Calculated properties

Formula & Space group & Functional & Result \\
\hline
lithium ytterbium oxide & #141 & r2SCAN shifted to the HSE06 gap & ordinary index n$_{o}$ at 589 nm (E ⊥ c) 1.80; refractive index n in the crystallographic c direction at λ = 589 nm 1.78 \\
C3H9AsN6O4 & P-1 & r2SCAN+rVV10 shifted to the HSE06 gap & refractive index at 589 nm in a direction 47° from the a axis 1.51; real part of the refractive index at 589 nm with the electric field 37° off the b axis 1.78; refractive index at 589 nm in a direction 48° from the a axis 1.82 \\